Task: estimate the CCSD(T)//ωB97X-D3(BJ) result for dissociative ionization of gas-phase CHBrI2 by electron impact to give CHI2⁺ + Br + 2e⁻.
Answer: 0 K thermochemical threshold energy 10.19 eV

Q: What does RPBE//rev-vdW-DF2 give for OH* + * → H* + O* on Si-terminated Mo3Si(110), with * a surface site?
A: The intrinsic activation energy of the surface step, from the adsorbed reactant is 1.25 eV.

Task: estimate the LDA result for HfO2 in the monoclinic P21/c phase with Zr on 75% of cation sites, the dopants occupying adjacent cation planes in turn, planes perpendicular to the polar-phase b axis (relaxed lattice, Zr24Hf8O64 simulation cell).
Answer: tr(ε^S)/3 (static, relative) 19.0, smallest principal component of the clamped static dielectric tensor 15.5, intermediate principal static dielectric constant at constant strain 19.7 and largest eigenvalue of the static dielectric tensor at fixed strain 21.7

Q: What does r²SCAN give for Mg interstitial in a-SiBCN with 8% H (charge q = 0, average of all cells) (remark: not checked against measurements; the glass is a bond-switching model; the guest binds to a flaw of the glass in some cells)?
A: The ΔE‡ for 10 Å migration from the lowest-energy site is 3.08 eV.

Q: What does LAK on r²SCAN geometries give for a Zn atom (bonded to 4 O; 3.75 Å from the defect) at an O vacancy (charge 0; the missing O was bonded to 2 Ga and 1 Zn; nearest metals Ga at 2.1 Å, Ga at 2.4 Å, Zn at 2.6 Å, In at 3.6 Å and In at 3.6 Å) in low-density non-crystalline InGaZnO4 (mass density 4.75 g/cm³) (remark: such values missed their lab check; a learned potential made the glass)?
A: The QCC C_Q for Zn-67 is 27.1 MHz.

Task: estimate the LDA result for wurtzite GaN with Zn on 25% of the cation sites and Si on 25% of the cation sites (stress-free, one quasi-random Ga24Zn12Si12N48 cell, uniform polarization reversal through the layered hexagonal structure) (remark: the same calculation in r2SCAN+rVV10 missed its lab check; real films switch at far lower fields).
Answer: intrinsic coercive field from the maximum slope of the switching path, forward 45.9 MV/cm and theoretical intrinsic coercivity from the steepest slope of the polarization-reversal path, backward 44.2 MV/cm

Q: What does r²SCAN+rVV10 give for Co_5 adsorbed on F-for-N substituted TiN(111) (the next N layer fully replaced by F) (lowest-energy geometry found, no chemical reaction with the support) (remark: this method missed its lab check; rests on an intact structure that is metastable against reacting with the surface; an idealized termination)?
A: The energy gain per atom on clustering of isolated adatoms (positive if clustering is favorable) is 1.33 eV, the E_detach (one atom to an isolated adatom) is 2.31 eV, the energy released per atom on forming the adsorbed cluster from free gas-phase atoms (positive if exothermic) is 2.27 eV and the fragmentation energy, N → 3 + 2 atoms, both fragments adsorbed is 3.38 eV.

Q: What does transition-state theory on RPBE//r²SCAN+rVV10 give for the etch step (*Si)GeF3 + HF(g) → *SiH + GeF4(g) (HF breaking the last Ge-Si back bond; once the site has reacted with 2 F2; Ge in place of the reacting Si atom) on Si(100)-(2×1):F with one F on each dimer atom (cell area 1.18 nm²) (remark: r2SCAN+rVV10 missed its lab check on barriers)?
A: The log10 of the rate per vacant site in s⁻¹ for barrier crossing from the gas phase, 1 Torr and 25 °C is -30.2, the log10 of the rate per vacant site in s⁻¹ for barrier crossing from the gas phase, 1 Torr and 250 °C is -16.1 and the log10 of the rate per vacant site in s⁻¹ for barrier crossing from the gas phase, 1 Torr and 600 °C is -8.4.

Q: What does RPBE//r²SCAN+rVV10 give for the reaction Y* + PMe3(g) → Y(PMe3)* at a top Y atom (originally bonded to 8 F) on (010) YF3 surface (cell area 1.66 nm²) (remark: not checked against measurements)?
A: The reaction energy of ligand uptake is -0.13 eV.

Q: What does ωB97X-D3(BJ) give for the reactant-complex minimum on the gas-phase potential energy surface for Al(CH3)3 + Si(OH)(NH2)3 → Al(OSi(NH2)3)(CH3)2 + CH4 (singlet; second reactant: a molecular model of a silanol on nitride; surface modeled: silicon nitride)?
A: The entropy minus the summed entropies of the isolated reactants, all at 1 bar and 298 K is -191.4 J/(mol K), the internuclear distance R(Al–N) of the additional bond between the two reactant fragments is 2.06 angstrom, the Al-N Mayer bond order (extra bond between the reactants) is 0.52 and the net charge of the first reactant fragment from Hirshfeld population analysis is -0.28 e.

Q: What does harmonic transition-state theory on r²SCAN+rVV10//rev-vdW-DF2 give for the elementary step *AlH2(N(CH3)3) → *AlH2 + *N(CH3)3 on the Al termination of RuAl(100) (remark: the same calculation in rev-vdW-DF2 missed its lab check on barriers; the barrier may be too low, as DFT didn't follow the whole path)?
A: The log10 k_f(200 °C) in s⁻¹ is 4.1, the log10 k_f(300 °C) in s⁻¹ is 5.7, the log10 k_f(400 °C) in s⁻¹ is 6.8 and the log10 of the reverse reaction rate per site in s⁻¹ at unit coverages and 300 °C is 5.7.

Task: estimate the RPBE result for a single Cu adatom on W(110) with Zn in a quarter of its top layer (remark: the same calculation in r2SCAN+rVV10 missed its lab check on metal adatoms; the added element's arrangement is assumed).
Answer: adsorption energy relative to the free atom (negative = bound) -3.043 eV